DFT results

The etch step (*Si)(*SiH)2SiH + H2(g) → (*SiH)2SiH2 + *SiH (H2 breaking the Si-Si back bond) on (110)-oriented silicon in which every top surface atom carries one H atom (1.25 nm² supercell) was studied in r2SCAN+rVV10, where its length of the new Si-H bond in the product (shorter of two) equals 1.49 Å and its length of the new Si-H bond in the product (longer of two) equals 1.49 Å.